* cubic yttrium oxide (Ia-3), Cl replacing O (Cl_O), total magnetic moment 0 μB for q = +1 and 1 μB for q = 0: HSE06 (0/+) charge transition level above the VBM 4.88 eV, (0/+) charge transition level below the CBM 0.77 eV
* rutile tin dioxide, C replacing O (C_O), net magnetization 1 μB (q = +5), 0 μB (q = +4), metastable geometry for q = +5: HSE06 (remark: it has rearranged away from the named sites; one charge is never the lowest (negative U); the same atoms are lower as another defect; an unsure charge correction) (4+/5+) charge transition level above the VBM 0.69 eV, (4+/5+) charge transition level below the CBM 2.17 eV